α-cristobalite SiO2(101) with 4.9 single silanols per nm², gain peak (mostly the O-H stretch of hydrogen-bonded OH bonded to Si; the highest in wavenumber of 3 such) in the infrared difference spectrum (after less before, reacting groups only, field normal to the surface, 20 cm-1 line width) of the step O-H* + Si(nPr)(OMe)3 → O-Si(OMe)3* + C3H8, 1.6 nm² cell; r²SCAN+rVV10 (remark: such values missed their lab check in r2SCAN+rVV10; the product may have lower forms); harmonic vibrational wavenumber ν̃: 3620 cm-1
Ge(110) with adsorbed H covering the rest of the surface, band of the Ge-H stretch of GeH bonded to three Ge (one mode per cell) beside the reacting site before the step SiH4(g) → SiH3* + H* (at two bonded surface atoms (bare Ge and bare Ge)), A_cell = 1.4 nm²; rev-vdW-DF2; harmonic vibrational wavenumber ν̃: 1924 cm-1